Calculated properties

When a Si atom occupying a Se lattice site (Si_Se) in CdZn4Te4Se (Imm2, orthorhombic) is calculated with the study of a defect (r2SCAN+rVV10, against HSE06's band edges), the E_form (mid-gap Fermi level, growth conditions favoring the defect) is 2.00 eV and the formation energy of the defect on its preferred site (Fermi level at midgap, most favourable chemical potentials) is 2.00 eV.
We ran the study of a defect (r2SCAN+rVV10, against HSE06's band edges) on a Zn interstitial (Zn_i) in wurtzite indium antimonide and found that its E_form (mid-gap Fermi level, growth conditions favoring the defect) is 1.27 eV and its energy to form the interstitial from its elemental reservoir at a mid-gap Fermi level is 1.27 eV.
We ran the study of a defect (r2SCAN+rVV10, against HSE06's band edges) on a Zn interstitial (Zn_i) in La3Cu3Bi4 (I-43d, cubic) and found that its E_form (mid-gap Fermi level, growth conditions favoring the defect) is 2.35 eV and its energy to form the interstitial from its elemental reservoir at a mid-gap Fermi level is 2.05 eV.
When a Li atom occupying a Zn lattice site (Li_Zn) in Zn2SnSiP4 (I-4, tetragonal) is calculated with the study of a defect (r2SCAN, against HSE06's band edges), the E_form (mid-gap Fermi level, growth conditions favoring the defect) is 0.32 eV.
When V on Al's site in AgHg2AlS4 (I-42m) is calculated with the study of a defect (r2SCAN, against HSE06's band edges), the E_form (mid-gap Fermi level, growth conditions favoring the defect) is 0.27 eV.
When a Mg atom occupying an As lattice site (Mg_As) in BiAsTe3 (P21/m, monoclinic) is calculated with the study of a defect (r2SCAN+rVV10, against HSE06's band edges), the E_form (mid-gap Fermi level, growth conditions favoring the defect) is 0.08 eV and the formation energy of the defect on its preferred site (Fermi level at midgap, most favourable chemical potentials) is 0.08 eV.
We ran the study of a defect (r2SCAN, against HSE06's band edges, with one trapped carrier's self-interaction removed) on Al on Si's site in SiO2 (Ibam) and found that its E_form (mid-gap Fermi level, growth conditions favoring the defect) is 0.39 eV.
We ran the study of a defect (r2SCAN, against HSE06's band edges, with one trapped carrier's self-interaction removed) on a Sb atom occupying a S lattice site (Sb_S) in CdZn4Se4S (Imm2, orthorhombic) and found that its E_form (mid-gap Fermi level, growth conditions favoring the defect) is 1.45 eV.
When interstitial Sc in BiTa7O19 (P-6c2) is calculated with the study of a defect (r2SCAN, against HSE06's band edges), the E_form (mid-gap Fermi level, growth conditions favoring the defect) is -0.77 eV and the energy to form the interstitial from its elemental reservoir at a mid-gap Fermi level is -6.84 eV.
We ran the study of a defect (r2SCAN, against HSE06's band edges) on a Rh atom occupying a Si lattice site (Rh_Si) in 4H-silicon carbide and found that its E_form (mid-gap Fermi level, growth conditions favoring the defect) is 4.83 eV and its formation energy of the defect on its preferred site (Fermi level at midgap, most favourable chemical potentials) is 4.83 eV.
We ran the study of a defect (r2SCAN, against HSE06's band edges) on a Ni interstitial (Ni_i) in Ge (germanium) and found that its E_form (mid-gap Fermi level, growth conditions favoring the defect) is 2.02 eV and its energy to form the interstitial from its elemental reservoir at a mid-gap Fermi level is 1.50 eV.
We ran the study of a defect (r2SCAN, against HSE06's band edges) on V on Al's site in Al2Mo3O12 (Pbcn) and found that its E_form (mid-gap Fermi level, growth conditions favoring the defect) is 0.39 eV.
We ran the study of a defect (r2SCAN+rVV10, against HSE06's band edges) on a Mn interstitial (Mn_i) in Ba2SiTe4 (P21/m, monoclinic) and found that its E_form (mid-gap Fermi level, growth conditions favoring the defect) is 2.20 eV and its energy to form the interstitial from its elemental reservoir at a mid-gap Fermi level is 1.05 eV.
We ran the study of a defect (r2SCAN, against HSE06's band edges) on a Sc atom occupying a Ti lattice site (Sc_Ti) in ZnTiN2 (zinc titanium nitride) (Pna21, orthorhombic) and found that its E_form (mid-gap Fermi level, growth conditions favoring the defect) is 1.19 eV.
When a Ca atom occupying a Sm lattice site (Ca_Sm) in SmBi2O4Br (P4/mmm, tetragonal) is calculated with the study of a defect (r2SCAN, against HSE06's band edges, with one trapped carrier's self-interaction removed), the E_form (mid-gap Fermi level, growth conditions favoring the defect) is 0.36 eV.
We ran the study of a defect (r2SCAN, against HSE06's band edges) on a Be interstitial (Be_i) in Cu2HgSnSe3S (Cm, monoclinic) and found that its E_form (mid-gap Fermi level, growth conditions favoring the defect) is 2.10 eV and its energy to form the interstitial from its elemental reservoir at a mid-gap Fermi level is 0.36 eV.
When Li on Mg's site in Sm2MgPdO6 (P21/c) is calculated with the study of a defect (r2SCAN, against HSE06's band edges, with one trapped carrier's self-interaction removed), the E_form (mid-gap Fermi level, growth conditions favoring the defect) is 0.25 eV.
When interstitial N in HfGe2O6 (C2/c) is calculated with the study of a defect (r2SCAN, against HSE06's band edges), the E_form (mid-gap Fermi level, growth conditions favoring the defect) is 5.05 eV and the energy to form the interstitial from its elemental reservoir at a mid-gap Fermi level is 4.02 eV.
When V on Si's site in pyrochlore Sc2Si2O7 (Fd-3m) is calculated with the study of a defect (r2SCAN, against HSE06's band edges), the E_form (mid-gap Fermi level, growth conditions favoring the defect) is 0.65 eV.
We ran the study of a defect (r2SCAN+rVV10, against HSE06's band edges) on Zn on In's site in Ag2In2Se3S (C2) and found that its E_form (mid-gap Fermi level, growth conditions favoring the defect) is 0.59 eV.
When a Li atom occupying a Zn lattice site (Li_Zn) in CdZnTe2 (I-42d, tetragonal) is calculated with the study of a defect (r2SCAN+rVV10, against HSE06's band edges), the E_form (mid-gap Fermi level, growth conditions favoring the defect) is 0.03 eV.
We ran the study of a defect (r2SCAN+rVV10, against HSE06's band edges) on interstitial Cd in K3DyAs2S8 (C2/c) and found that its E_form (mid-gap Fermi level, growth conditions favoring the defect) is 2.15 eV and its energy to form the interstitial from its elemental reservoir at a mid-gap Fermi level is 0.61 eV.
When a H interstitial (H_i) in Hg2CdTe2Se (Cmc21, orthorhombic) is calculated with the study of a defect (r2SCAN+rVV10, against HSE06's band edges), the E_form (mid-gap Fermi level, growth conditions favoring the defect) is 1.13 eV.
When interstitial Mg in MgHgTe2 (R3m) is calculated with the study of a defect (r2SCAN+rVV10, against HSE06's band edges), the E_form (mid-gap Fermi level, growth conditions favoring the defect) is 0.72 eV and the energy to form the interstitial from its elemental reservoir at a mid-gap Fermi level is -1.02 eV.
When a vanadium atom occupying a Ga lattice site in CuZn2GaTe4 (I-42m, tetragonal) is calculated with the study of a defect (r2SCAN, against HSE06's band edges), the E_form (mid-gap Fermi level, growth conditions favoring the defect) is 0.69 eV.
When an As atom occupying a Mo lattice site (As_Mo) in YMoN3 (C2/c, monoclinic) is calculated with the study of a defect (r2SCAN, against HSE06's band edges), the E_form (mid-gap Fermi level, growth conditions favoring the defect) is 2.48 eV and the formation energy of the defect on its preferred site (Fermi level at midgap, most favourable chemical potentials) is 2.48 eV.
We ran the study of a defect (r2SCAN, against HSE06's band edges) on an In atom occupying a Se lattice site (In_Se) in Bi2(SeO3)3 (bismuth selenite) (P21/c, monoclinic) and found that its E_form (mid-gap Fermi level, growth conditions favoring the defect) is 2.23 eV.
When an Ag self-interstitial (Ag_i) in Ag3NSeO3 (R3c, rhombohedral) is calculated with the study of a defect (r2SCAN, against HSE06's band edges), the E_form (mid-gap Fermi level, growth conditions favoring the defect) is 1.07 eV and the energy to form the interstitial from its elemental reservoir at a mid-gap Fermi level is 1.07 eV.
We ran the study of a defect (r2SCAN+rVV10, against HSE06's band edges) on an As atom occupying a Se lattice site (As_Se) in RhSe2Cl7 (P21/c, monoclinic) and found that its E_form (mid-gap Fermi level, growth conditions favoring the defect) is 1.29 eV.
When a Pd atom occupying an Ag lattice site (Pd_Ag) in Ag2CdSiS4 (Pmn21, orthorhombic) is calculated with the study of a defect (r2SCAN, against HSE06's band edges), the E_form (mid-gap Fermi level, growth conditions favoring the defect) is 1.06 eV.
When a Cd interstitial (Cd_i) in Ti3W2O12 (Pbcn, orthorhombic) is calculated with the study of a defect (r2SCAN, against HSE06's band edges, with one trapped carrier's self-interaction removed), the E_form (mid-gap Fermi level, growth conditions favoring the defect) is -1.61 eV and the energy to form the interstitial from its elemental reservoir at a mid-gap Fermi level is -2.53 eV.
When a C atom occupying a S lattice site (C_S) in Er2ZnS4 (Pnma, orthorhombic) is calculated with the study of a defect (r2SCAN, against HSE06's band edges), the E_form (mid-gap Fermi level, growth conditions favoring the defect) is 3.82 eV and the formation energy of the defect on its preferred site (Fermi level at midgap, most favourable chemical potentials) is 3.82 eV.